DFT results

strontium hydroxide chloride in P6<sub>3</sub>mc, #186 by r2SCAN → wavenumber of the most intense infrared band 617 cm^-1, integrated molar absorption coefficient of the strongest IR band 402 km/mol, sum of infrared (IR) band intensities 1081 km/mol, maximum polar LO phonon wavenumber 3768 cm^-1
SrAl2O4 in Ama2, electrons by HSE06 + spin-orbit coupling → thermopower S with 1e+18 carriers/cm³ at 600 K -480 μV/K, thermopower S with 1e+19 carriers/cm³ at 600 K -285 μV/K, thermopower S with 1e+20 carriers/cm³ at 600 K -114 μV/K